LuAG (LuAG); r2SCAN; electron effective mass m*: 1.00 m₀
Hf<sub>6</sub>Co<sub>2</sub>Pt [Immm]; r2SCAN; magnetization M: 0.00 μ_B/atom
Y<sub>4</sub>GaPTe<sub>2</sub> [P2/m]; r2SCAN+rVV10; occupied P 3p band centre relative to E<sub>F</sub>: -2.95 eV; number of electrons in occupied 5s states per Te atom: 1.6; occupied Te 5s band centre relative to E<sub>F</sub>: -12.08 eV; number of electrons in occupied 5p states per Te atom: 4.5; occupied Te 5p band centre relative to E<sub>F</sub>: -3.69 eV
TaVO<sub>4</sub> [P2/c]; HSE06; calculated direct band gap: 3.06 eV; calculated E<sub>g</sub>^SOC: 3.02 eV
RbBaAlF<sub>6</sub> [P-31c]; r2SCAN; atomic volume: 15.7 A^3/atom
Sc2Rh5Te [Pbam]; r2SCAN; number of electrons in occupied 5p states per Te atom: 3.9; occupied Te 5p band centre relative to E<sub>F</sub>: -5.75 eV
TlMg4Mn6O15 [R32]; r2SCAN+U; effective density of states at the valence band edge at 300 K: 9.7e+19 cm^-3; ΔE to next VB (same spin): 0.03 eV; absolute VBM↑–VBM↓ separation: 1.41 eV
MnPd<sub>3</sub>Zn<sub>12</sub> [P4/mmm]; r2SCAN; number of electrons in occupied 3d states per Mn atom: 5.9; occupied Mn 3d band centre relative to E<sub>F</sub>: -2.81 eV; number of electrons in occupied 4d states per Pd atom: 9.6; occupied Pd 4d band centre relative to E<sub>F</sub>: -3.58 eV; number of electrons in occupied 3d states per Zn atom: 10; occupied Zn 3d band centre relative to E<sub>F</sub>: -7.78 eV
Ba<sub>6</sub>TeSe<sub>4</sub> [Cmcm]; r2SCAN+rVV10; interstitial electron count per f.u.: 0.23
HfNbSi [P4/nmm]; r2SCAN (remark: metallic, and in good metals electrons carry most of the heat); ratio of bulk modulus to shear modulus: 3.19; speed of longitudinal sound waves: 5.02 km/s; v<sub>t</sub>: 2.36 km/s; Debye sound velocity v<sub>D</sub>: 2.66 km/s; characteristic Debye temperature Θ: 303 K; minimum lattice contribution to the thermal conductivity: 0.80 W m-1 K-1
Ba<sub>3</sub>Ag<sub>2</sub> [I4/mmm]; r2SCAN+rVV10; unscreened plasma frequency: 3.42 eV; rms band velocity at the Fermi level: 4.21 ×10⁵ m/s; product of resistivity and mean free path: 19.4 ×10⁻¹⁶ Ω m²; lowest Drude plasma frequency: 3.23 eV; ω<sub>p</sub>,max: 3.51 eV; best-axis ρλ: 18.2 ×10⁻¹⁶ Ω m²
GeSiON<sub>2</sub> [Cm]; r2SCAN; number of electrons in occupied 2p states per O atom: 5.1; normalized first moment of the occupied O 2p projected density of states about the VBM: -3.42 eV; number of electrons in occupied 2p states per N atom: 4.5; normalized first moment of the occupied N 2p projected density of states about the VBM: -3.24 eV